Calculated properties

Crystal; Space group; Case; Functional; Remark; Result
amorphous In-Ga-Zn oxide (In:Ga:Zn = 2:1:3); -; O atom (neighbours Ga at 1.86 Å (which has 4 O), Zn at 1.96 Å (4 O), Zn at 2.05 Å (4 O), In at 2.26 Å (6 O)), defect-free, quenched sample 3, 1 eV broadening, energy scale calibrated to ZnO's measured peak; r2SCAN with half a core hole; "such values missed their lab check; a learned potential made the glass"; "onset of the O K-edge absorption (where the cross-section reaches 0.25 Mb) 532.42 eV; centroid of the O K-edge absorption (over 528 to 548 eV) 538.91 eV; peak energy of the O K-edge absorption (1st of 2 peaks) 534.7 eV; peak energy of the O K-edge absorption (2nd of 2 peaks) 537.8 eV"
2H-MoS₂; -; vacancy–H defect pair (V_S–Hᵢ), 2H polytype, at the measured lattice, charge -1, C3v symmetry, local vibrational mode: the 2nd highest of 2, 2-fold degenerate; HSE06; -; harmonic wavenumber 518 cm-1
hexagonal GaN; -; Be–P defect pair (Be_Ga–P_N), most stable configuration of each charge state; DD-r2SCAN; not checked against measurements; "relaxation volume (charge +1, Fermi level at the valence band top) 7.1 Å³; relaxation volume (charge +1, Fermi level at the conduction band bottom) 13.1 Å³; slope of the formation energy with tensile biaxial strain in the (001) plane (charge +1, Fermi level at the valence band top) -95 meV/%; slope of the formation energy with tensile strain under uniaxial stress along [100] (charge +1, Fermi level at the valence band top, minimum over orientations) -145 meV/%; slope of the formation energy with tensile strain under uniaxial stress along [100] (charge +1, Fermi level at the valence band top, maximum over orientations) 92 meV/%"
the reaction SiBrI2* → SiBrI* + I* on Si-terminated Mo5Si3(110); -; -; RPBE//rev-vdW-DF2; "the saddle is mainly another motion than the bond's breaking; further bonds break past the saddle"; activation barrier from the adsorbed reactant 0.13 eV
CH₂-bridged OSG (SiCOH) with CH₂ at 25% of the bridging sites (modeled as Si₃₂C₁₆O₄₈H₃₂); -; reaction Si-C + CH3OH → Si-OCH3 + H-C of one molecule with one Si-C bond, attack at the Si of one SiO2C2 unit, 1.85 Å bond taken as typical, leaving C attached to 2 H and 2 Si at 109°, 109° and 110° to this bond; PBE0-D3(BJ) on r2SCAN+rVV10 geometries; "not checked against measurements; the glass is a bond-switching model"; energy of the molecule beside the bond before it reacts (relative to the free gas and the empty glass) -0.11 eV
alpha-Al₂O₃; #167; C–Cl defect pair (C_Al–Cl_O), charge +1, spin 1/2, about C1 symmetry, nucleus: Al with 6 O at 1.81 to 2.04 Å, 3.03 Å from the atom with the most spin; r2SCAN on HSE06 geometries; -; "quadrupole coupling eQVzz/h of ²⁷Al 3.60 MHz; net spin on the atom (in its Voronoi cell) 0.008 electrons"
La₂O₃(0001) (hexagonal, hydroxylated, 10.0 OH/nm²); -; "Zr atom (in C7H11NZr; bonded to N and 5 C, and to 3 O of the surface) of the adsorbed product of the step O-H* + O-Zr(C5H5)(NMe2)2* → (O)2Zr(C5H5)(NMe2)* + HNMe2 (earlier: ZrCp(NMe2)3 binds at O-H and loses NMe2 as HNMe2), θ = 0.83 nm⁻²"; r2SCAN on r2SCAN+rVV10 geometries; "one of several forms of this termination; the surface is metastable, as it has a lower form; the product may have lower forms"; Bader charge of Zr (ground state) 2.43 e
monoclinic HfO2; P21/c; Ba on Hf's site next to interstitial F, in its lowest form at each charge; r2SCAN; not checked against measurements; "transition level above valence band (-1/-3) 1.40 eV; pressure coefficient of the transition level's height above the valence band (-1/-3) 26 meV/GPa; pressure coefficient of the transition level's depth below the conduction band (-1/-3) -21 meV/GPa"
one F atom on an unsupported h-BN monolayer with a 21.8° misorientation tilt boundary of five- and seven-membered rings bearing B–B bonds; -; relaxed defect with distinct sides, one designated upper; r2SCAN+rVV10; barely checked against measurements; "binding energy (at its deepest site, against the free atom, positive if bound) 3.38 eV; energy relative to ½ F2 (at its deepest site) -2.54 eV; energy relative to an adatom on the pristine sheet (at its deepest site) -1.75 eV"
amorphous In-Ga-Zn oxide (In:Ga:Zn = 4:2:3); -; "O atom (of a hydroxyl; neighbours In at 2.15 Å (which has 5 O), In at 2.34 Å (6 O), In at 2.52 Å (5 O); H at 0.978 Å; 0.98 Å from the defect) at interstitial H (charge +1; as a hydroxyl; nearest metals In at 2.6 Å, In at 2.7 Å, In at 2.8 Å, In at 2.9 Å and Ga at 3.1 Å)"; LAK on r2SCAN geometries; "such values missed their lab check; a learned potential made the glass; the sign means little, as η is near 1"; "quadrupole coupling C_Q of ¹⁷O -6.12 MHz; field-gradient asymmetry η 0.82"
Si vacancy with 2 N in place of 2 C beside it near the interface of SiO2 on the polar faces of 4H-SiC; -; in the 4H-SiC, 3.2 Å away from interface 1 with SiO₂, Si face (0001); r2SCAN; "one site in one model; shallow levels aren't counted; a broken-symmetry spin state"; "stable charge with the Fermi level at the VBM of 4H-SiC 0.00 e; stable charge with the Fermi level at the CBM of 4H-SiC -2 e"
TiO2; P42/mnm; cleavage on the (111) plane, rutile-type structure, a corrugated cut whose sides interlock by 0.24 Å, with O outermost on both sides; r2SCAN+rVV10 on r2SCAN geometries; "not checked against measurements; may depend on the slab's thickness; the clean faces are a reconstruction, which may need heat to form"; relaxed work of separation (both faces together, in the 1×1 cell) 3.05 J/m²